a-InGaZnO₄ at a low density of 5.24 g/cm³, Ga atom (neighbours O at 1.82, 1.84 and 1.86 Å; H at 1.60 Å; nearest metal Ga at 3.09 Å; 1.6 Å from the defect) at an O vacancy holding one H (charge +1; as H on metal; the missing O was bonded to 2 In and 1 Ga; nearest metals Ga at 1.8 Å, In at 2.3 Å, In at 2.4 Å, Ga at 3.3 Å and In at 3.4 Å)
functional: r2SCAN ΔSCF
remark: not checked against measurements; a learned potential made the glass; without the cell's charged background, about 0.2 eV higher per unit of positive charge
Ga 2p XPS binding energy shift vs. the mean over Ga atoms in the defect-free film: 0.03 eV